Calculated properties

Sr2NdTaO6 (space group P21/c) | DFT (r2SCAN) | formation energy: -3.37 eV per atom
wurtzite MgTe (space group P6_3mc) | G0W0 with spin-orbit coupling | theoretical band gap: 4.08 eV [experiment: band gap = 3.49 eV (β, wurtzite, direct)]
O'3-NaNiO2 (space group C2/m), temperature: 300 | hybrid DFT (HSE06) (remark: without scattering by spins) | lattice thermal conductivity in its best direction at 300 K by the Boltzmann equation in HSE06: 32.85 W/(m K) | mean lattice thermal conductivity with one isotope of each element at 300 K by the Boltzmann equation in HSE06: 17.81 W/(m K) | lattice thermal conductivity along a at 300 K by the Boltzmann equation in HSE06: 11.84 W/(m K) | lattice thermal conductivity along b at 300 K by the Boltzmann equation in HSE06: 32.85 W/(m K) | lattice thermal conductivity along c at 300 K by the Boltzmann equation in HSE06: 7.85 W/(m K)
Ag2CdGeS4 (space group Pmn21) | DFT (r2SCAN) | density: 4.77 g/cm³ | energy above competing phases: -10 meV/atom | cohesive energy: 3.24 eV/atom [experiment: density = 4.8334 g/cm³ (orthorhombic, Pmn2_1, X-ray density)]
pyrochlore La2Sn2O7 | DFT (r2SCAN) | shear modulus: 86 GPa | Young's modulus: 220 GPa
Ca4Bi2O (space group I4/mmm) | hybrid DFT (HSE06) | volume: 26.5 Å³ per atom
ScTi2N2 (space group C2/m), spin-orbit: if heavy | DFT (r2SCAN) | logarithmic mean energy of the phonons that couple in r2SCAN, with any correction for spin-orbit coupling: 31.0 meV | London penetration depth without defects: 84 nm | coherence length without defects in r2SCAN, with any correction for spin-orbit coupling: 406 nm | product of λ and the phonons' mean square energy in r2SCAN, with any correction for spin-orbit coupling: 633 meV²
Na2PdS2 (space group Cmc21) | r²SCAN+rVV10 | volume: 19.6 Å³ per atom
BeSiSb2 (space group I-42d) | DFT (r2SCAN) | net magnetic moment: 0.00 μB per atom
GdIr (space group Cmcm) | DFT (r2SCAN) | shear modulus: 35 GPa | Young's modulus: 95 GPa
Li2SiO3 (space group Cmc2_1) | an optimally tuned hybrid | theoretical band gap: 9.32 eV
Y4In4O11 (space group P1) | hybrid DFT (HSE06) | theoretical band gap: 2.40 eV
CaAlSiH (space group P3m1) | DFT (r2SCAN) | lattice thermal conductivity along a at 300 K by the Boltzmann equation in r2SCAN: 9.30 W/(m K) | lattice thermal conductivity along b at 300 K by the Boltzmann equation in r2SCAN: 9.30 W/(m K) | lattice thermal conductivity along c at 300 K by the Boltzmann equation in r2SCAN: 6.58 W/(m K) | free path beyond which half of the heat is carried at 300 K by the Boltzmann equation in r2SCAN: 22.3 nm | mean lattice thermal conductivity with one isotope of each element at 300 K by the Boltzmann equation in r2SCAN: 8.66 W/(m K) | share of the heat-carrying phonons' scattering that is by four-phonon collisions at 300 K by the Boltzmann equation in r2SCAN: 15.0 %
Ag2Se (space group Pnma), (011) facet | r²SCAN+rVV10 | surface energy: 0.64 J/m²
Al2Ge4O10(O2) (space group P-1), (001) surface | r²SCAN+rVV10 | ionization potential: 7.53 eV
BaSr3Zr4O12 (space group Pm) | DFT (r2SCAN) | volume: 14.2 Å³ per atom
perovskite NdMnO3, double counting: following, kelvin: 600 | PBEsol+DMFT at 600 K (remark: 4f levels left out) | magnetic ions' share of the states at the poorer edge of the gap by DMFT, taken as 0 if there is no gap or a wide band sets it: 67 %
Dy3CrO6 (space group R-3) | DFT (r2SCAN) (remark: 4f moments left out; the magnetic order is undecided) | largest atomic moment: 2.49 μB | magnetisation: 0.00 T | lead of parallel spins over the best other order: 0.0 meV per magnetic atom
V3(P2O7)2 (space group P2_1/c) | r²SCAN+U | formation energy: -2.50 eV per atom
Li2EuSiSe4 (space group I-42m) | DFT (r2SCAN) | largest atomic moment: 6.92 μB | magnetisation: 0.00 T | lead of parallel spins over the best other order: -1 meV per magnetic atom
MgNi5B2 (space group Immm) | DFT (r2SCAN) | net magnetic moment: 0.00 μB per atom
Bi3InTe4 (space group Pm) | G₀W₀@r²SCAN | narrowing of the bands at the Fermi level by G0W0 from r2SCAN: -5 % | occupied bandwidth by G0W0 from r2SCAN: 6.41 eV | quasiparticle weight Z at the Fermi level by G0W0 from r2SCAN: 0.741
ScCrO3 (space group Pnma) | Boltzmann equation in r²SCAN+U | share of the lattice thermal conductivity that is tunnelling between modes at 300 K by the Boltzmann equation in r2SCAN+U: 11.15 % | mean width of the phonons, as a share of their frequency, at 300 K by the Boltzmann equation in r2SCAN+U: 2.21 %
In6IrO12 (space group R-3) | DFT (r2SCAN) | density: 7.66 g/cm³ | energy above competing phases: 22 meV/atom | cohesive energy: 4.52 eV/atom